Simulation summary

At the HSE06 level, a (1 0 0)-oriented surface of iron aluminum silicide Fe8Al2Si [C2/m] (thickness t = 15.0 Å) shows a total magnetic moment per atom of 1.9 μ_B/atom.
According to TM, Zn_Ge in barium magnesium silver germanide BaMg2AgGe [I4mm] (1 of 5 replaced) (remark: doubtful: it includes the strain energy of another functional's geometry) has a substitutional energy of 1.5 eV.
At the PET-OMAD-S (machine-learned potential) level, Ti2WAl9 intermetallic [Fmmm] shows an E_f of -0.3 eV atom⁻¹.
At the r²SCAN level, N substituting for C (next to 3 Nb and 3 Ta) in VNb2TaC4 [R-3m] (1 in 16) shows an a-axis lattice constant of 3.117 Å, a unit-cell parameter c of 30.33 Å, an average distance from the dopant site to its 6 nearest neighbors of 2.270 Å and a volumetric strain based on volume per atom of -0.228 %.
According to PBEsol, Ge_Si in uranium nickel silicide UNi2Si2 [Fmmm] (1 of 12 replaced) has a density of states within about 0.4 eV of the Fermi energy of 1.531 states/eV per atom, a spin polarization P close to the Fermi level of 0.57 %, a net μ_spin per cell of 0.221 μB and a highest spin moment of any atom of 1.601 μB.
At the HSE06 level, Cl_O (site 2 of 4) in strontium calcium uranium oxide SrCaU2O8 [P2/m] (1 of 16 replaced) shows a theoretical maximum bandgap in the neighbourhood of the Fermi energy of 1.896 eV, a theoretical ε(lowest unoccupied) − ε(highest occupied) of 1.054 eV, a net μ_spin per cell of 1 μB and a highest spin moment of any atom of 0.759 μB.
At the LDA level, the (110) surface of Sn3Sb2As [I4/mmm] (12.0 Å film) (remark: doubtful: it includes the strain energy of another functional's geometry) shows a surface formation energy of 0.4 J m⁻².
At the r²SCAN level, YCuOSe [P4/nmm] shows a m_e* of 0.28 m0.
At the PBEsol level, a (1 0 0)-oriented surface of strontium scandium arsenide SrScAs [I4/mmm] (thickness t = 4.4 Å) shows a theoretical band gap of 0.0 eV.
At the r2SCAN+D3(BJ) level, a neutral S vacancy (site 2 of 5) in Hf2Zr2S5Te3 [P1] (24-atom cell) shows a density of states within about 0.4 eV of the Fermi energy of 0.392 states/eV per atom.
According to PET-OMAD-S+D3(BJ) (machine-learned potential), Mg2Cd2STe3 [Cm] has an E_f of -0.6 eV atom⁻¹.
At the r²SCAN level, a (1 0 0)-oriented surface of CaZn2GaAl intermetallic [I-4m2] (thickness t = 4.1 Å) shows a density of states within about 0.2 eV of the Fermi energy of 0.624 states/eV per atom.
At the PBE0 level, Se_S (site 6 of 8) in cadmium zinc sulfide CdZn7S8 [Pm] (1 of 16 replaced) shows a theoretical maximum bandgap in the neighbourhood of the Fermi energy of 3.592 eV and a theoretical ε(lowest unoccupied) − ε(highest occupied) of 3.592 eV.
According to r2SCAN+D3(BJ), Y_Sn in alpha-PbO2-type tin dioxide [Pbcn] (1 of 8 replaced) has a net μ_spin per cell of 1 μB and a highest spin moment of any atom of 0.180 μB.
According to MGGAC, V_S^× (site 7 of 8) in tungsten titanium molybdenum sulfide WTiMo2S8 [P3m1] (36-atom supercell) has a density of states within about 0.4 eV of the Fermi energy of 0.180 states/eV per atom.
At the MVS level, the (100) surface of V3W3Mo [P-1] (9.2 Å film) shows a density of states within about 0.2 eV of the Fermi energy of 0.755 states/eV per atom.